First-principles data

formula, symmetry, theory, result
hexagonal Nd₃CoGaS₇, "P6₃, no. 173", r²SCAN, "max. spin moment in a sphere (excl. 4f moments) 2.45 Bohr magnetons; altermagnetic stabilisation energy, min E_other − min E_AM -3.9 meV per magnetic atom"
tetragonal PrFe₄B₄, "P4₂/n, no. 86", r²SCAN, "max. spin moment in a sphere (excl. 4f moments) 1.85 Bohr magnetons; altermagnetic stabilisation energy, min E_other − min E_AM -82 meV per magnetic atom"
Cs2Ho2NpSe6, C2/m, r2SCAN+rVV10, max. spin moment in a sphere (excl. 4f moments) 3.05 Bohr magnetons
orthorhombic Nd₃Mn₄Sn₄, "Immm, no. 71", r²SCAN, "max. spin moment in a sphere (excl. 4f moments) 4.00 Bohr magnetons; altermagnetic stabilisation energy, min E_other − min E_AM -105 meV per magnetic atom"
orthorhombic HoCr₆Ge₆, "Amm2, no. 38", r²SCAN, max. spin moment in a sphere (excl. 4f moments) 2.80 Bohr magnetons
trigonal TbCrTeO₆, "P3̄1c, no. 163", r2SCAN+U, max. spin moment in a sphere (excl. 4f moments) 2.43 Bohr magnetons
triclinic NdVO₃, "P1̄, no. 2", r2SCAN+U, "max. spin moment in a sphere (excl. 4f moments) 1.49 Bohr magnetons; altermagnetic stabilisation energy, min E_other − min E_AM -0.3 meV per magnetic atom"
monoclinic Er₂Cr₂C₃, "C2/m, no. 12", r²SCAN, max. spin moment in a sphere (excl. 4f moments) 0.75 Bohr magnetons
tetragonal TmCo₄B₄, "P4₂/nmc, no. 137", r²SCAN, "max. spin moment in a sphere (excl. 4f moments) 0.62 Bohr magnetons; altermagnetic stabilisation energy, min E_other − min E_AM -29 meV per magnetic atom"
Ba2NdRuO6, Fm-3m, r²SCAN, max. spin moment in a sphere (excl. 4f moments) 1.59 Bohr magnetons
orthorhombic NdCrB₄, "Pbam, no. 55", r²SCAN, "max. spin moment in a sphere (excl. 4f moments) 1.84 Bohr magnetons; altermagnetic stabilisation energy, min E_other − min E_AM -238 meV per magnetic atom"
orthorhombic Pr₃ReO₇, "Cmcm, no. 63", r²SCAN, "max. spin moment in a sphere (excl. 4f moments) 0.84 Bohr magnetons; average spin splitting in the highest 1 eV of occupied states 0.006 eV; splitting between spin-up and spin-down bands averaged over the bottom 1 eV of empty states 0.004 eV; altermagnetic stabilisation energy, min E_other − min E_AM -0.2 meV per magnetic atom"
mullite-type NdMn₂O₅, -, r2SCAN+U, "max. spin moment in a sphere (excl. 4f moments) 3.28 Bohr magnetons; altermagnetic stabilisation energy, min E_other − min E_AM -3.5 meV per magnetic atom"
orthorhombic DyFeC₂, "Amm2, no. 38", r²SCAN, max. spin moment in a sphere (excl. 4f moments) 1.77 Bohr magnetons
BaNdFe2O5, Pmma, r2SCAN+U, "max. spin moment in a sphere (excl. 4f moments) 3.72 Bohr magnetons; altermagnetic stabilisation energy, min E_other − min E_AM -96 meV per magnetic atom"
tetragonal Ba₂Tb₂Cu₂Ti₂O₁₁, "P4/mmm, no. 123", r2SCAN+U, max. spin moment in a sphere (excl. 4f moments) 0.59 Bohr magnetons